DFT results

| Formula | System | Functional | Remark | Result |
|---|---|---|---|---|
| amorphous SiO2 with 4.1 OH/nm² | diethyl disulfide adsorbed, surface cell area 1.45 nm² | r²SCAN+rVV10 | one patch of a glass that a learned potential made; the slab has a lower form | nearest-neighbour distance from the molecule's S to surface H 2.28 angstrom; Bader charge of the adsorbate 0.09 e |
| Cu2O(100) with 5.6 bridging OH per nm² (a model of copper's native oxide) | butanethiol adsorbed, 1.43 nm² cell | r²SCAN+rVV10 | - | nearest-neighbour distance from the molecule's S to surface H 2.30 angstrom; nearest-neighbour distance from the molecule's H to surface O 2.15 angstrom; Bader charge of the adsorbate 0.01 e |